Calculated properties

## amorphous TiO2 with 4.1 OH per nm², reaction [C4H10O3P]H* + HfCl4 → [C4H10O3P]HfCl3* + HCl at a full inhibitor layer of butylphosphonic acid (bound by BuPO3H2 + OH* → PC4H10O3* + H2O; 3.4 per nm²), less one molecule per cell,, 1.46 nm² cell, gas at 10 Pa
transition-state theory on ωB97M-V//r²SCAN+rVV10 results
remark: not checked against measurements; an unconfirmed saddle; one patch of a glass that a learned potential made; the reference layer relaxed to a lower form; the separated products may be too high; with estimated vibrations
log10(net TOF / s⁻¹) at 150 °C, without competing reactions: 4.0
log10(net TOF / s⁻¹) at 250 °C, without competing reactions: 4.1
log10(net TOF / s⁻¹) at 350 °C, without competing reactions: 4.1

## gas-phase reaction B(NEt2)3 + H2S → B(NEt2)2(SH) + HNEt2
transition-state theory on ωB97M-V//PBE0-D3(BJ) results
remark: not checked against measurements; the barrier from the reactants' complex may be much higher
decadic logarithm of the rate per molecule (s⁻¹) at T = 200 °C with 100 Pa of the co-reactant: -5.9
decadic logarithm of the rate per molecule (s⁻¹) at T = 300 °C with 100 Pa of the co-reactant: -4.4
decadic logarithm of the rate per molecule (s⁻¹) at T = 400 °C with 100 Pa of the co-reactant: -3.4

## amorphous InGaZnO$_4$ generated with a cooling rate of 3 K/ps, O atom (bonded to 1 In, 1 Ga and 1 Zn; to 1 In, 2 Ga and 1 Zn without the defect; 3.69 Å from the defect) at interstitial H (charge -1; as H on metal; nearest metals Zn at 1.6 Å, In at 1.8 Å, In at 3.4 Å, In at 3.4 Å and Zn at 3.4 Å)
HSE06 on r²SCAN geometries results
remark: such values missed their lab check; a learned potential made the glass; usually not the lowest form at this charge; includes a lasting rearrangement of the glass
electric quadrupole coupling constant C_Q of the O-17 nucleus: -3.16 MHz

## polar orthorhombic (Pca21) Hf0.5Zr0.5O2 with Ge on 6.25% of the cation sites, (001) film at -3% biaxial strain, one quasi-random Hf15Zr15Ge2O64 cell, lowest unconstrained path found for polarization reversal in 32 formula units
DFT (PBEsol) results
remark: not checked against measurements
switching barrier E$_b$: 18.9 meV per formula unit

## AlMe2Cl adsorbed on bare Si(111), with adatoms and rest atoms (2×2), undissociated, 0.65 molecules/nm²
RPA@PBEsol//r²SCAN+rVV10 results
remark: not checked against measurements; partly dissociated, with a bond stretched by over 18%; counts from the monomer, though the vapour can be largely dimers; at best metastable, as a reacted form is lower in r2SCAN+rVV10
adsorption energy, negative when adsorption is favourable: -1.34 eV

## outward migration of hydrogen at W(110), 1.8 H atoms/nm², from the most stable subsurface site within 2.15 Å of the surface to the most stable surface site, tunneling neglected
rev-vdW-DF2 + harmonic transition-state theory results
rate constant at 200 °C expressed as log₁₀(k/s⁻¹): 12.9
rate constant at 300 °C expressed as log₁₀(k/s⁻¹): 13.0
rate constant at 400 °C expressed as log₁₀(k/s⁻¹): 13.1

## surface decomposition of SiClF$_2$* to SiClF* + F* on the Si termination of tetragonal-phase WSi$_2$(112)
RPBE//rev-vdW-DF2 results
remark: the surface itself rearranges
forward barrier E$_a$,fwd, referenced to the adsorbed reactant: 0.65 eV

## CH$_3$CHCH* → CH$_3$CCH* + H* on the Al-terminated Al$_3$Ta(110) surface
harmonic transition-state theory on optB88-vdW//rev-vdW-DF2 results
remark: the same calculation in rev-vdW-DF2 missed its lab check on barriers
200 °C forward rate constant, log10(k/s⁻¹): 1.4
300 °C forward rate constant, log10(k/s⁻¹): 3.2
400 °C forward rate constant, log10(k/s⁻¹): 4.6
log10 of the reverse rate constant in s⁻¹ at 300 °C, per site at unit coverages: 8.0

## gaseous V(OMe)4⁻, triplet, anion of: tetramethoxovanadium
ωB97X-D3(BJ) results
ZPE correction: 4.441 eV

## cubic Ir in Fm$\bar{3}$m, No. 225, substitutional B (B_Ir) in the off-centre configuration
r2SCAN meta-GGA results
relaxation volume in a 216-site supercell: 0.3 Å³
separation between the defect atom and its nearest Ir neighbour: 2.05 angstrom
off-center displacement of the B defect atom: 1.37 angstrom
net atomic charge of the B defect atom from Bader analysis: 0.48 e

## HCl/β-Ga$_2$O$_3$(010) (reconstructed, initially bare, HCl coverage 5.1 nm⁻²), reaction HCl(g) → HCl(surface, split or whole), surface unit cell of 1.37 nm²
rev-vdW-DF2//r²SCAN+rVV10 results
remark: not checked against measurements; a rebuilt layer, which a real surface needn't reach
mean energy change of the reaction on going from zero to this coverage: -1.93 eV
mean energy change of the reaction on going from 2.9 nm⁻² to this coverage: -1.65 eV

## β-N$_4$Si$_3$ in P6$_3$/m, No. 176, substitutional rhodium impurity at the silicon site, net magnetization 1 μB (q = -2), 0 μB (q = -3), metastable geometry for q = -2
HSE06 hybrid DFT results
remark: one charge is never the lowest (negative U); the spin is unsure
ΔQ (-2/-3): 8.75 amu^½ Å
maximum atomic displacement between charge states -2 and -3: 1.17 angstrom

## triclinic HfO$_4$Zr in P$\bar{1}$, No. 2, substitutional bismuth impurity at the hafnium site, ordered alloy
HSE06 hybrid DFT results
remark: spin-orbit coupling matters here, and is left out; the host's gap may be too narrow; this method missed its lab check
(+1/-1) defect level above the top of the valence band: 2.01 eV
(+1/-1) defect level below the bottom of the conduction band: 3.44 eV

## cubic InPd in Pm$\bar{3}$m, No. 221
r²SCAN + Boltzmann transport results
remark: this method missed its lab check
phonon-limited electron mean free path at 295 K, calculated as ρλ divided by the phonon-limited resistivity: 8.86 nm
current-weighted electron MFP at 295 K: 9.93 nm

## 4H-SiC in P63mc, Pt on Si's site, 4H polytype, hexagonal (h) Si site, charge -1, 3 unpaired electrons, no free-carrier scattering, 1e20 defects/cm³
r²SCAN + T-matrix and Boltzmann transport results
remark: this method missed its lab check on dopants that give free carriers; the defect's scattering is probably a little low; leaves out scattering by the defect's spin or reorientation
avg. phonon-defect scattering rate (ΔIFC only, f = 2 THz): 0.085 ns⁻¹
avg. phonon-defect scattering rate (ΔIFC only, f = 3 THz): 0.49 ns⁻¹
avg. phonon-defect scattering rate (ΔIFC only, f = 4 THz): 1.9 ns⁻¹
avg. phonon-defect scattering rate (ΔIFC only, f = 6 THz): 32 ns⁻¹
avg. phonon-defect scattering rate (ΔIFC only, f = 8 THz): 150 ns⁻¹
avg. phonon-defect scattering rate (ΔIFC only, f = 12 THz): 94 ns⁻¹

## cubic Ni$_3$Si in Pm$\bar{3}$m, No. 221, one H atom captured by the Si monovacancy
RPBE on rescaled r²SCAN geometries results
remark: not checked against measurements
common logarithm of the vacancy content per matrix atom that puts half of the H in H–vacancy complexes at 100 °C: -5.3
common logarithm of the vacancy content per matrix atom that puts half of the H in H–vacancy complexes at 400 °C: -3.6
common logarithm of the vacancy content per matrix atom that puts half of the H in H–vacancy complexes at 800 °C: -2.8